Calculated properties

According to r2SCAN molecular dynamics, one impact of a neutral 15 eV He atom on clean W(100) (normal incidence, impact parameters 0.46 Å to top-layer W and 1.80 Å to W at depth 1.5 Å, slab at 0 K, depth measured from the topmost host atom, positive inward) (remark: one trajectory, not a mean) has a total kinetic energy of the slab atoms after 14.8 fs of 0.87 eV, a total kinetic energy of the slab atoms after 17.3 fs of 0.87 eV, a total kinetic energy of the slab atoms after 19.9 fs of 0.86 eV, a total kinetic energy of the slab atoms after 22.4 fs of 0.83 eV, a total kinetic energy of the slab atoms after 27.4 fs of 0.76 eV and a total kinetic energy of the slab atoms after 29.8 fs of 0.71 eV.